First-principles data

r²SCAN+rVV10 gives the reaction Al-O + NH3 → Al-NH2 + H-O of one molecule with one Al-O bond in non-crystalline Al₂O₃ (one representative bond, d(Al–O) = 1.77 Å, forming ∠Al–O–Al = 115° and 118°, attacked Al bound to 4 O, leaving O to 3 Al) (remark: a learned potential made the glass; other bonds change too) a ZPVE contribution to the reactant-complex energy (w.r.t. the infinitely separated molecule and glass) of 0.18 eV.

PBE0-D3(BJ) predicts that gaseous Ru(PF3)4 has a dipole moment of 1.32 D, a HOMO eigenvalue of -7.09 eV, a calculated ε_LUMO − ε_HOMO of 3.82 eV, a zero-point vibrational energy of 113.5 kJ/mol, a standard molar entropy S°_m(298 K) of 626 J/(mol K) and a harmonic ν̃ of the most intense IR band of 910 cm^-1.

r²SCAN predicts that the 15 O atoms (those within 4 Å of the defect) at an O vacancy holding two H (charge 0; as two H on metals; the missing O was bonded to 3 Ga; nearest metals Ga at 1.6 Å, Ga at 2.0 Å, Ga at 2.1 Å, Ga at 3.5 Å and Ga at 3.5 Å) in a-Ga-Zn-O (cation ratio Ga:Zn = 5:1) (remark: not checked against measurements; a learned potential made the glass) has an average O 1s XPS binding-energy shift (initial-state approximation, referenced to the same atoms without the defect) of -0.03 eV.

r²SCAN+rVV10 gives planar-constrained hexagonal h-AlN with 16.7% of the cations replaced by In (Al₄₀In₈N₄₈ SQS supercell, one configuration, coherent with wurtzite (0001) at 0% biaxial strain) an effective coordination number of Al of 3.3, a mean Al bond length of 1.816 Å, an effective coordination number of In of 3.8, a mean In bond length of 2.048 Å, an effective coordination number of N of 3.2 and a mean N bond length of 1.834 Å.